crystal & system & functional & remark & result \\
\hline
RP-type layered perovskite Sr4Ti3O10 & (001) film at +1% biaxial strain, space group Cmce, the ideal Ruddlesden-Popper cell's axes a ≤ b, single domain at 0 K and fixed strain & DFT-LDA & the same calculation in r2SCAN+rVV10 missed its lab check; functionals disagree on whether it's polar; one mode may be slightly unstable & smallest principal value of the zero-frequency dielectric tensor 32.6; middle principal value of the diagonalised static permittivity tensor 740; lower bound on the highest principal static permittivity 6000 \\
perovskite SrTiO3 with 1 C for Ti in 8 formula units & stress-free, space group P1, pseudocubic axes a ≤ b ≤ c, single domain at 0 K and fixed strain & r²SCAN+rVV10 with PBEsol's Born charges and ε∞ & this method missed its lab check; the cell is polar, so this may be a frozen ferroelectric's response; omits the quantum motion that keeps real SrTiO3 non-polar & smallest principal value of the zero-frequency dielectric tensor 75.2; middle principal value of the diagonalised static permittivity tensor 110; largest principal zero-frequency dielectric constant 121 \\
Y-substituted rutile TiO2 with interstitial lithium (8-f.u. supercell, 2 Y_Ti, 2 Li_i) & most stable of the configurations considered, sp. gr. C2, a ≤ b (ideal rutile axes), single domain at 0 K, cell fixed at its stress-free shape and volume & DFT-LDA & the same calculation in r2SCAN+rVV10 missed its lab check; functionals disagree over twofold along one direction; functionals disagree on how polar it is; the cell is polar, so this may be a frozen ferroelectric's response; undoped rutile TiO2 comes out much too soft & smallest principal value of the zero-frequency dielectric tensor 20.7; middle principal value of the diagonalised static permittivity tensor 52.4; largest principal zero-frequency dielectric constant 111 \\
rocksalt MgO/CaO (110) superlattice & 3 and 1 cation planes in turn, stress-free, space group Pmmm, pseudocubic axes a ≤ b, single domain at 0 K and fixed strain & DFT-LDA & not checked against measurements; r2SCAN+rVV10 misses the rise in permittivity seen in real (Be,Mg)O films & smallest principal value of the zero-frequency dielectric tensor 12.4; middle principal value of the diagonalised static permittivity tensor 15.5; largest principal zero-frequency dielectric constant 17.1 \\
rutile TiO2 with 1 Mg for Ti and 2 Ta for Ti in 8 formula units & lowest arrangement found, stress-free, space group Imm2, the ideal rutile cell's axes a ≤ b, single domain at 0 K and fixed strain & r²SCAN+rVV10 with PBEsol's Born charges and ε∞ & this method missed its lab check; functionals disagree on how polar it is; the cell is polar, so this may be a frozen ferroelectric's response; undoped rutile TiO2 comes out much too soft & smallest principal value of the zero-frequency dielectric tensor 121; middle principal value of the diagonalised static permittivity tensor 136; largest principal zero-frequency dielectric constant 148 \\
(La, Al) co-doped Ruddlesden-Popper Sr2TiO4 (1 La on Sr sites and 1 Al on Ti sites per 4 formula units) & lowest arrangement found, stress-free, space group Pmm2, the ideal Ruddlesden-Popper cell's axes a ≤ b, single domain at 0 K and fixed strain & r²SCAN+rVV10 with PBEsol's Born charges and ε∞ & this method missed its lab check & smallest principal value of the zero-frequency dielectric tensor 19.6; middle principal value of the diagonalised static permittivity tensor 43.9; largest principal zero-frequency dielectric constant 44.9 \\
8-formula-unit perovskite SrHfO3 cell containing 1 Sc and 1 Ta in place of Hf atoms & lowest arrangement found, stress-free, space group P-1, pseudocubic axes a ≤ b ≤ c, single domain at 0 K and fixed strain & DFT-LDA & the same calculation in r2SCAN+rVV10 missed its lab check & smallest principal value of the zero-frequency dielectric tensor 28.2; middle principal value of the diagonalised static permittivity tensor 29.8; largest principal zero-frequency dielectric constant 31.8 \\
P/N co-substituted anatase TiO2 with 1 P on the Ti sublattice and 1 N on the O sublattice per 8 f.u. & most stable configuration found, cell and ions fully relaxed, P1 symmetry, ideal anatase axes (a ≤ b), single-domain response at fixed strain, T = 0 K & DFT-LDA & the same calculation in r2SCAN+rVV10 missed its lab check; the cell is polar, so this may be a frozen ferroelectric's response & smallest principal value of the zero-frequency dielectric tensor 20.8; middle principal value of the diagonalised static permittivity tensor 41.0; largest principal zero-frequency dielectric constant 50.7 \\
(In, Mo) co-doped rutile TiO2 with 2 In and 1 Mo on Ti sites in 8 formula units & minimum-energy arrangement among those tried, cell and ions relaxed to zero stress, Imm2, a ≤ b along the undistorted rutile axes, single-domain state, fixed cell, 0 K & DFT-LDA & the same calculation in r2SCAN+rVV10 missed its lab check; the cell is polar, so this may be a frozen ferroelectric's response; undoped rutile TiO2 comes out much too soft & smallest principal value of the zero-frequency dielectric tensor 20.2; middle principal value of the diagonalised static permittivity tensor 56.7; largest principal zero-frequency dielectric constant 102 \\
4-formula-unit perovskite SrTiO3 cell containing 1 Mg and 2 Ta in place of Ti atoms & most stable configuration found, fully relaxed, P1 symmetry, pseudocubic a ≤ b ≤ c, clamped single-domain values at 0 K & GGA-PBEsol & the same calculation in r2SCAN+rVV10 missed its lab check; a very soft mode makes the permittivity uncertain along one axis; functionals disagree over twofold along one direction; omits the quantum motion that keeps real SrTiO3 non-polar & smallest principal value of the zero-frequency dielectric tensor 222; middle principal value of the diagonalised static permittivity tensor 308; largest principal zero-frequency dielectric constant 1920 \\
rutile TiO2 with 1 Ge for Ti in 8 formula units & (110) film clamped to the lattice of RuO2, space group Cm, the ideal rutile cell's axes a ≤ b, single domain at 0 K and fixed strain & r²SCAN+rVV10 with PBEsol's Born charges and ε∞ & this method missed its lab check; a very soft mode makes the permittivity uncertain normal to the film; for one orientation of the dopants; the cell is polar, so this may be a frozen ferroelectric's response; undoped rutile TiO2 comes out much too soft & smallest principal value of the zero-frequency dielectric tensor 191; middle principal value of the diagonalised static permittivity tensor 235; largest principal zero-frequency dielectric constant 329 \\
rutile TiO2 with 4 F for O and 1 Ti vacancy in 16 formula units & lowest arrangement found, stress-free, space group P1, the ideal rutile cell's axes a ≤ b, single domain at 0 K and fixed strain & GGA-PBEsol & the same calculation in r2SCAN+rVV10 missed its lab check; the cell is polar, so this may be a frozen ferroelectric's response; undoped rutile TiO2 comes out much too soft & smallest principal value of the zero-frequency dielectric tensor 202; middle principal value of the diagonalised static permittivity tensor 274; largest principal zero-frequency dielectric constant 384 \\